hydrogen interstitial near the heterointerface of an amorphous La<sub>2</sub>O<sub>3</sub> film on amorphous SiO<sub>2</sub>, 3.5 Å into the amorphous SiO2 from interface 2, bonded to 1 O at charge +1, bonded to 1 Si at charge -1
functional: HSE06 hybrid DFT
remark: one site in one model; not converged with the cell's size; its depth differs with its charge; this method missed its lab check
transition level above valence band of amorphous La2O3 (+1/-1): 3.14 eV
transition level below conduction band of amorphous La2O3 (+1/-1): 1.58 eV
transition level above valence band of amorphous SiO2 (+1/-1): 5.34 eV
transition level below conduction band of amorphous SiO2 (+1/-1): 2.13 eV

vacant O site near the boundary between non-crystalline La<sub>2</sub>O<sub>3</sub> and non-crystalline HfO<sub>2</sub>, 1.2 Å into the amorphous HfO2 from interface 2, at a site bonded to 3 Hf + 1 La
functional: r2SCAN meta-GGA
remark: one site in one model; a metastable level in HSE06; the glass itself may hold the carrier; the same calculation in HSE06 missed its lab check
transition level above valence band of amorphous La2O3 (+1/0): 3.21 eV